Calculated properties

- monoclinic Mg12S10TeSe (space group C2, monoclinic): PET-OMAD-S (machine-learned potential) ΔE_f -1.3 eV/atom
- trigonal LaH2I (space group P-3m1, trigonal): PET-OMat-S+D3(BJ) (machine-learned potential) ΔE_f -1.1 eV/atom
- orthorhombic LuHf2In5 (space group Cmmm, orthorhombic): optB88-vdW (remark: doubtful: it includes the strain energy of another functional's geometry) ΔE_f -0.1 eV/atom
- rhombohedral ScNiPt3Au (space group R3m, rhombohedral): HSE06 ΔE_f -0.7 eV/atom
- Hf2VS3Se3 (space group Cm): rVV10 ΔE_f -1.2 eV/atom
- monoclinic AgTeSe4 (space group P2/c, monoclinic): PBEsol ΔE_f 0.1 eV/atom
- hexagonal Co3Pd2 (space group P-6m2, hexagonal): SOGGA (remark: doubtful: it includes the strain energy of another functional's geometry) ΔE_f 0.1 eV/atom
- hexagonal Ca3InO (space group P63/mmc, hexagonal): r2SCAN ΔE_f -1.5 eV/atom
- orthorhombic HfNb2Sb (space group Cmcm, orthorhombic): PET-MAD-S 1.6 (machine-learned potential) ΔE_f -0.4 eV/atom
- hexagonal Hf3Ti2In3 (space group P63/mcm, hexagonal): PET-MAD-S 1.6 (machine-learned potential) ΔE_f -0.2 eV/atom
- SnWS3Se (space group C2/m): r²SCAN+D3(BJ) ΔE_f -0.4 eV/atom
- orthorhombic CoNi (space group Pnma, orthorhombic): HSE06 (remark: doubtful: it includes the strain energy of another functional's geometry) ΔE_f 0.0 eV/atom
- hexagonal Y2RuFe3 (space group P63/mmc, hexagonal): r2SCAN (remark: doubtful) ΔE_f -0.1 eV/atom
- tetragonal LiBSe2 (space group I-42d, tetragonal): r2SCAN ΔE_f -0.7 eV/atom
- rhombohedral Ge5SSe3Te (space group R3m, rhombohedral): HSE06 ΔE_f -0.1 eV/atom
- Nb2RhAl3 (space group P63/mmc): SCAN ΔE_f -0.7 eV/atom